Simulation summary

1. Ti5In2 in C2/m: vdW-DF3-opt2 mean density of states in a window of roughly ±0.4 eV centred on E_F 1.185 states/eV per atom
2. LaY2In9 in #123: r²SCAN+SOC mean density of states in a window of roughly ±0.4 eV centred on E_F 0.422 states/eV per atom
3. RuO2 in P42/mnm, P substituting for Ru, 25% P: GGA-PBEsol mean density of states in a window of roughly ±0.4 eV centred on E_F 0.349 states/eV per atom
4. CaScGa in #129: r²SCAN+SOC (remark: doubtful: the average over energy may be far from the value at the Fermi level itself, and can even change the other way) mean density of states in a window of roughly ±0.4 eV centred on E_F 0.539 states/eV per atom
5. Pd12CuSb3 in #123, neutral Sb vacancy defect (Vac_Sb) (site 1 of 2), 32-atom simulation cell: GGA-PBEsol mean density of states in a window of roughly ±0.4 eV centred on E_F 0.771 states/eV per atom
6. Nb2MoZn in #123, Hf on the Nb site (Hf_Nb), site fraction 1/16: vdW-DF3-opt1 mean density of states in a window of roughly ±0.4 eV centred on E_F 0.588 states/eV per atom
7. Zr7C3N4 in #8, F on the N site (F_N) (site 2 of 4), site fraction 1/12: r²SCAN+rVV10 mean density of states in a window of roughly ±0.4 eV centred on E_F 0.249 states/eV per atom
8. SrZnSi in #187: r²SCAN+D3(BJ) mean density of states in a window of roughly ±0.4 eV centred on E_F 0.305 states/eV per atom
9. Pt8Sb in #12: WC mean density of states in a window of roughly ±0.4 eV centred on E_F 0.954 states/eV per atom
10. YRh2Zn3 in #191, Li on the Zn site (Li_Zn), site fraction 1/18: r²SCAN mean density of states in a window of roughly ±0.4 eV centred on E_F 0.584 states/eV per atom
11. Hf3Zr4N7 in R3: GGA-PBEsol mean density of states in a window of roughly ±0.4 eV centred on E_F 0.327 states/eV per atom
12. LaPd4B in #191, neutral Pd on the La site (Pd_La) (6-fold site), 36-atom simulation cell: GGA-PBEsol mean density of states in a window of roughly ±0.4 eV centred on E_F 0.377 states/eV per atom
13. Ti2Ru6B in #225: r²SCAN mean density of states in a window of roughly ±0.4 eV centred on E_F 1.054 states/eV per atom
14. rhombohedral lanthanum orthoferrite in #167, Ca on the La site (Ca_La), 25% Ca-doped: GGA-PBEsol mean density of states in a window of roughly ±0.4 eV centred on E_F 0.501 states/eV per atom, spin polarization around the Fermi energy -61.19 %, total spin moment m_s of the cell 11.8 Bohr magnetons, largest local magnetic moment (spin contribution) 2.509 Bohr magnetons
15. Ta2Nb4CN5 in #12: optB88-vdW mean density of states in a window of roughly ±0.4 eV centred on E_F 0.290 states/eV per atom
16. CsCo3O6 in #12, neutral Co vacancy defect (Vac_Co) (site 2 of 2), 30-atom simulation cell: r²SCAN mean density of states in a window of roughly ±0.4 eV centred on E_F 0.430 states/eV per atom, spin polarization around the Fermi energy -83.44 %, total spin moment m_s of the cell 9 Bohr magnetons, largest local magnetic moment (spin contribution) 0.731 Bohr magnetons
17. Sc6Ag5Bi in Immm, neutral Sc vacancy (next to 7 Ag, 1 Bi and 6 Sc), 24-atom cell: GGA-PBEsol (remark: doubtful: it relaxed to a cell whose proportions differ from the given one's by over 8%) mean density of states in a window of roughly ±0.4 eV centred on E_F 0.890 states/eV per atom
18. La3Pt4 in R-3: HISS mean density of states in a window of roughly ±0.4 eV centred on E_F 0.408 states/eV per atom
19. Pt2NiCu5 in #55, neutral Cu on the Ni site (Cu_Ni), 32-atom simulation cell: HSE mean density of states in a window of roughly ±0.4 eV centred on E_F 0.351 states/eV per atom
20. Ta5W2CN6 in #156, Ti on the W site (Ti_W) (site 2 of 2), 25% Ti-doped: r²SCAN mean density of states in a window of roughly ±0.4 eV centred on E_F 0.291 states/eV per atom
21. MgMnSn in #129, Zn on the Mg site (Zn_Mg), site fraction 1/8: GGA-PBEsol mean density of states in a window of roughly ±0.4 eV centred on E_F 0.609 states/eV per atom, spin polarization around the Fermi energy -22.40 %, total spin moment m_s of the cell 17.86 Bohr magnetons, largest local magnetic moment (spin contribution) 2.447 Bohr magnetons
22. Zr2Nb2CN in #99, Hf on the Zr site (Hf_Zr) (next to 1 N), 12.5% Hf-doped: HSE mean density of states in a window of roughly ±0.4 eV centred on E_F 0.455 states/eV per atom
23. 1T-vanadium disulfide, Fe on the vanadium site (Fe_V), 11.1% Fe-doped: r²SCAN+D3(BJ) (remark: doubtful) mean density of states in a window of roughly ±0.4 eV centred on E_F 0.325 states/eV per atom, spin polarization around the Fermi energy 71.46 %, total spin moment m_s of the cell 6.002 Bohr magnetons, largest local magnetic moment (spin contribution) 1.418 Bohr magnetons
24. NbCr6Sn5Ge in #187: DFT-LDA mean density of states in a window of roughly ±0.4 eV centred on E_F 1.218 states/eV per atom
25. TiSi2NbC4 in #156: HSE mean density of states in a window of roughly ±0.4 eV centred on E_F 0.212 states/eV per atom
26. Sc3SiC in #221, neutral O interstitial defect (O_i), 40-atom simulation cell: HISS (remark: doubtful: the cells may differ in a second way, such as a distortion that only some of them made, so their differences needn't come from the stated change) mean density of states in a window of roughly ±0.4 eV centred on E_F 0.391 states/eV per atom
27. YCu4P2 in #136, neutral P on the Cu site (P_Cu), 28-atom simulation cell: r²SCAN+SOC mean density of states in a window of roughly ±0.4 eV centred on E_F 0.239 states/eV per atom
28. Ni2In3 in P-3m1, Mn substituting for In (11-fold site), 1 in 18: GGA-PBEsol (remark: doubtful: the average over energy may be far from the value at the Fermi level itself, and can even change the other way) mean density of states in a window of roughly ±0.4 eV centred on E_F 0.382 states/eV per atom
29. Al (aluminum) in #139, Sb on a lattice site (Sb_Al), site fraction 1/36: r²SCAN mean density of states in a window of roughly ±0.4 eV centred on E_F 0.363 states/eV per atom
30. LaY3Ga4 in #123, Pb on the Ga site (Pb_Ga), site fraction 1/16: DFT-LDA mean density of states in a window of roughly ±0.4 eV centred on E_F 0.560 states/eV per atom
31. Sr2AuGa4Ge3 in #115: GGA-PBEsol mean density of states in a window of roughly ±0.4 eV centred on E_F 0.313 states/eV per atom
32. In3Te4 in #166: rev-vdW-DF2 mean density of states in a window of roughly ±0.4 eV centred on E_F 0.268 states/eV per atom